Calculated properties

RPBE on rescaled r2SCAN geometries predicts that a free-standing 0.49 nm diameter [001] nanowire of Ta2Si [I4/mcm] (6 atoms per repeat, as Ta4Si2) (remark: this method missed its lab check on elements' work functions; run without spin, though it may be magnetic) has a work function of 4.04 eV.
RPBE on rescaled r2SCAN geometries predicts that a free-standing [110] nanowire (d = 0.77 nm) of Os₂Al₃ [I4/mmm] (Al₉Os₆ per period, 15 atoms in total) (remark: this method missed its lab check on elements' work functions) has a work function of 4.31 eV.
RPBE on rescaled r2SCAN geometries gives a free-standing 0.78 nm thick (10-10) film of Cu2Al3 [P-3m1] (7 atomic layers, both faces Al-terminated) (remark: this method missed its lab check on elements' work functions) a work function of 4.32 eV.
RPBE on rescaled r2SCAN geometries gives a suspended (0001)-oriented film, 3.1 nm in thickness, of Pd₂Al₃ [P3̄m1] (30-atomic-layer slab, Al-terminated on both sides, unrelaxed spacing of 1.02 Å to the subsurface Pd layer) (remark: this method missed its lab check on elements' work functions) a work function of 4.22 eV.
rev-vdW-DF2 predicts that the iridium (100) surface with adsorbed SiH (lateral cell area: 1.19 nm²) has a work function (10.9 per nm²) of 4.27 eV, a mean Bader charge per adsorbate (10.9 per nm²) of 1.15 e, a work function (11.8 per nm²) of 4.12 eV, a mean Bader charge per adsorbate (11.8 per nm²) of 1.19 e, a work function (13.4 per nm²) of 3.79 eV and a mean Bader charge per adsorbate (13.4 per nm²) of 1.24 e.
RPBE on rescaled r2SCAN geometries predicts that a suspended (010)-oriented film, 0.93 nm in thickness, of RhSi [Pnma] (6-atomic-layer-thick film) (remark: this method missed its lab check on elements' work functions) has a work function of 4.64 eV.
PBEsol on rescaled r2SCAN geometries gives a suspended (0001)-oriented film, 1.76 nm in thickness, of NbSi₂ [P6₂22] (8-atomic-layer-thick film) (remark: this method missed its lab check on elements' work functions) a work function of 4.07 eV.
PBEsol on rescaled r2SCAN geometries predicts that a free-standing [100] nanowire (d = 0.47 nm) of Al₃Zr [I4/mmm] (Strukturbericht D0₂₃, 4 atoms per translational repeat, stoichiometry Al₃Zr) (remark: this method missed its lab check on elements' work functions) has a work function of 3.82 eV.
rev-vdW-DF2//r2SCAN+rVV10 gives Ru(101̄0) slab, initially bare, with N surface coverage of 2.2 atoms per square nanometre (A = 0.92 nm² per surface cell) (remark: r2SCAN+rVV10 missed its lab check on level shifts; r2SCAN+rVV10's magnetism here may be an artefact) a work function of 5.31 eV and a change in work function from the unmodified surface of 0.30 eV.
rev-vdW-DF2//r2SCAN+rVV10 predicts that Rh(111) slab, initially bare, with F surface coverage of 24.1 atoms per square nanometre (A = 0.75 nm² per surface cell) (remark: a rebuilt layer, which a real surface needn't reach; r2SCAN+rVV10 missed its lab check on level shifts; r2SCAN+rVV10's magnetism here may be an artefact) has a work function of 8.20 eV and a change in work function from the unmodified surface of 2.75 eV.
DFT (r2SCAN) predicts that a free-standing 1.1 nm thick (100) film of CoSi [P213] (20 atomic layers, both faces Co/Si-terminated and cut 0.87 Å above the next Co/Si layer, with 5.2 N atoms/nm² adsorbed in an ordered layer on the top face) (remark: this method missed its lab check on elements' work functions; magnetic here, unlike the bulk, perhaps spuriously; the adsorbed layer is unstable against desorbing as molecules) has a work function (mean of the top and bottom faces) of 5.14 eV.
DFT (r2SCAN) gives a free-standing [110] nanowire (d = 0.94 nm) of Al₃Ti [I4/mmm] (tI8 D0₂₂ lattice, 24 atoms per period along the axis, as Al₁₈Ti₆) (remark: this method missed its lab check on elements' work functions; magnetic here, unlike the bulk, perhaps spuriously) a work function of 4.05 eV.